Calculated properties

We ran PW91 on CuNi2O4 in Fd-3m (remark: doubtful) and found that its DOS near E<sub>F</sub> (about ±0.4 eV) is 0.552 states/eV per atom.

When ZrO2 in P42/nmc (+2.4% uniaxial strain along [110]) is calculated with rigid-ion Morse (force field) (remark: doubtful), the E<sub>strained</sub> − E<sub>unstrained</sub> is 12.19 meV atom⁻¹ and the uniaxial stress σ (positive in tension) is 14.66 GPa.

We ran PET-MAD-S 1.6 (machine-learned potential) on alpha-BiB<sub>3</sub>O<sub>6</sub> ((100) biaxial strain, ε = +1.5%) (remark: doubtful: it relaxed to a cell whose proportions differ from the given one's by over 8%) and found that its E<sub>strained</sub> − E<sub>unstrained</sub> is 1.115 meV atom⁻¹ and its avg. in-plane stress (+ = tension) is 1.042 GPa.

When ZrSi2-type HfSi<sub>2</sub> is calculated with optB88-vdW, the DOS near E<sub>F</sub> (about ±0.2 eV) is 0.222 states/eV per atom.